First-principles data

## barium zinc oxide (100) surface (Pna2_1, orthorhombic), 9.5 Å thin film
GAM results
ionization energy: 2.73 eV

## Sr2TeBr2 (11-20) surface (P-3m1, trigonal), 9.5 Å thin film
DFT-r2SCAN results
ionization energy: 5.09 eV

## RbInPo (Cmcm), (001) surface, 13.8 Å film
DFT-r2SCAN results
ionization energy: 3.45 eV

## RbO4Br (100) surface (Pnma, orthorhombic), 14.1 Å thin film
N12-SX results
ionization energy: 8.26 eV

## wolframite-type gallium orthotantalate (001) surface, 9.9 Å thin film
DFT-HSE06 results
ionization energy: 8.01 eV

## Cs2CuAuCl2Br4 (100) surface (I4/mmm, tetragonal), 3.7 Å thin film
DFT-r2SCAN results
ionization energy: 5.26 eV

## AlBNP (P3m1), (11-20) surface, 9.5 Å film
DFT-HSE06 results
ionization energy: 5.47 eV

## HfSTe, tin replacing hafnium (12-fold site) in a sheet, on 1 of 12 sublattice sites
DFT-HSE06 results
remark: doubtful
ionization energy: 5.21 eV

## In2Ga3Sb5 (100) surface (I-4m2, tetragonal), 4.4 Å thin film
DFT-PBEsol results
ionization energy: 4.71 eV

## MgGaAs (C2), (001) surface, 22.5 Å film
DFT-r2SCAN results
ionization energy: 3.44 eV

## WMoS3Se, 2D slab
N12 results
remark: doubtful
ionization energy: 5.65 eV

## PbCdBr2I2 (C2/m, monoclinic), 2D slab, 3-layer
PBEsol+D3(BJ) results
ionization energy: 6.26 eV

## KInTe2 (100) surface (I4/mcm, tetragonal), 12.8 Å thin film
DFT-HSE06 results
ionization energy: 5.88 eV

## CaMnOS (Cmc21), (100) surface, 5.6 Å film
DFT-PBEsol results
remark: not the ground state
ionization energy: 3.45 eV

## BaScIrO6 (11-20) surface (P312, trigonal), 10.6 Å thin film
DFT-r2SCAN results
ionization energy: 5.72 eV

## GeSi5 (001) surface (P2/c, monoclinic), H-terminated 12.3 Å slab
DFT-r2SCAN results
remark: doubtful: the cells may differ in a second way, such as a distortion that only some of them made, so their differences needn't come from the stated change
ionization energy: 5.14 eV

## BiTeS (001) surface (C2/m, monoclinic), 5.6 Å thin film
DFT-r2SCAN results
ionization energy: 4.49 eV

## Na2AgCl3 (001) surface (I4/mmm, tetragonal), 8.3 Å thin film
DFT-PBEsol results
ionization energy: 4.65 eV

## RbIF, (101)-oriented slab, around 8 Å in thickness, indices relative to the ordered structure's axes, outermost Rb exchanged for K
DFT-r2SCAN results
ionization energy: 4.69 eV

## Cu2CdGeS3Se (010) surface (Cm, monoclinic), 11.7 Å thin film
DFT (LDA) results
ionization energy: 5.58 eV

## α-gallium(II) bromide (001) surface, 15.0 Å thin film
WC results
ionization energy: 6.46 eV

## RbHgBr3 (110) surface (C2/m, monoclinic), 8.3 Å thin film
rSCAN results
ionization energy: 7.02 eV

## KNaCd2Sb2 (P-3m1), (11-20) surface, 4.8 Å film
DFT-r2SCAN results
ionization energy: 3.89 eV

## LaSO (110) surface (Cmce, orthorhombic), 8.0 Å thin film
HSE06@PBE results
ionization energy: 4.38 eV